1. tetragonal Fe2TeO6 (P42/mnm): HSE06 computed Eg^dir 3.35 eV
2. rhombohedral VTiC2(10-14) (R-3m): r²SCAN surface energy σ 1.5 J/m2
3. tetragonal CdCuAgSiSe4 (I-4): r²SCAN net spin moment 0.0 μB per atom
4. AlZr6N4 (Cmcm), neutral N vacancy: r²SCAN vacancy-induced change in total magnetic moment 0.00 μ_B